{"formula": "SnGe3Se3Te", "sg": "Cm", "case": "(010) surface, 10.1 Å film", "xc": "HSE06", "EA [eV]": 3.90}
{"formula": "Ga2Al2AsSb3", "sg": "C2, monoclinic", "case": "As-site P, 1 in every 4 substituted", "xc": "HSE06", "theoretical width of the largest electronic gap close to E_F [eV]": 1.339, "theoretical E_LUMO − E_HOMO [eV]": 1.339}
{"formula": "(110)-oriented Pt4Ni surface", "sg": "I4/m, tetragonal", "case": "t_film = 4.3 Å", "xc": "PBEsol", "specific surface energy [J/m²]": 2.52}
{"formula": "(100)-oriented TiAl6 surface", "sg": "C2/m, monoclinic", "case": "t_film = 14.2 Å", "xc": "LDA", "remark": "doubtful: it includes the strain energy of another functional's geometry", "specific surface energy [J/m²]": 1.04}
{"formula": "Sc3Pd2", "sg": "R-3, rhombohedral", "case": "neutral vacant Pd site, periodic cell with 30 atoms", "xc": "PBEsol", "density of states N(E) averaged over approximately E_F ± 0.4 eV [states/eV per atom]": 1.139}
{"formula": "Y4Ge7", "sg": "P21, monoclinic", "case": "neutral vacant Ge site (site 4 of 4), in the yttrium-rich limit, using a cell of 44 atoms", "xc": "HSE06", "remark": "doubtful: it includes the strain energy of another functional's geometry", "ΔE_f [eV]": -1.12}
{"formula": "Ta8Ir", "sg": "I4/mmm, tetragonal", "xc": "PBEsol", "density of states N(E) averaged over approximately E_F ± 0.4 eV [states/eV per atom]": 0.894}
{"formula": "Mn2Cl2BrI", "sg": "Cm, monoclinic", "case": "neutral vacant Cl site (site 1 of 2), 24 atoms per supercell, pure elements as reference", "xc": "r2SCAN", "remark": "doubtful: it includes the strain energy of another functional's geometry", "ΔE_f [eV]": 4.23}
{"formula": "CuAsO2", "sg": "P-1, triclinic", "case": "2D sheet, 3 ML", "xc": "sX-LDA", "ionization potential (IP) [eV]": 5.89}
{"formula": "In2NbVO8", "sg": "I-4, tetragonal", "xc": "HSE06", "remark": "doubtful", "electron effective mass [m₀]": 1.44}
{"formula": "La2WMoC3", "sg": "Cm", "xc": "HISS", "theoretical band gap E_g [eV]": 0.00}
{"formula": "(10-11)-oriented YAlSi2 surface", "sg": "P-3m1, trigonal", "case": "t_film = 16.9 Å", "xc": "r2SCAN+SOC", "density of states N(E) averaged over approximately E_F ± 0.2 eV [states/eV per atom]": 0.296}